crystal & case & functional & remark & result \\
\hline
interstitial H in amorphous In-Ga-O with an In/Ga atomic ratio of 1/5 & 180-atom sample no. 7 & HISS & a learned potential made the glass; not checked against measurements & conduction band minimum minus the (+1/-1) transition level from the lowest formation energy over sites in each charge state (only the hydride included for -1) -0.18 eV; trap depth below E_C of the (+1/-1) level, with the energetically preferred site taken for each charge -0.16 eV \\
an adlayer of atomic F on Si-terminated PtSi(011) (axes b < a < c) & 1.58 nm² cell & rev-vdW-DF2 & the surface itself rearranges; may be far too high, as forms that rebuild the surface were set aside & electron work function at a surface coverage of 6.3 nm⁻² 6.26 eV; layer-averaged Bader charge of the adsorbates at a surface density of 6.3 nm⁻² -0.84 e; electron work function at a surface coverage of 10.1 nm⁻² 6.58 eV; layer-averaged Bader charge of the adsorbates at a surface density of 10.1 nm⁻² -0.84 e \\
ZrO2 (polar orthorhombic Pca2₁) doped with Lu on 18.8% of the cation sublattice and charge-balanced by vacancies on 4.69% of O sites & stress-free, one quasi-random Zr26Lu6O61 cell & hybrid DFT (HSE06) & not checked against measurements; the polar phase is strongly distorted & calculated band-gap energy (counting any defect levels) 5.20 eV \\
(0001)-cut slab of B4 (wurtzite, P63mc) AlN with 3 cationic layers and vacuum on both sides & 2×2 cell, with 3 × (OH⁻ added on the positive face and H⁺ added on the negative face) per 33 Å² cell & r2SCAN+rVV10 & not checked against measurements; sensitive to the arrangement of H & vacuum level of the positively polarized surface relative to the negatively polarized surface 0.84 eV \\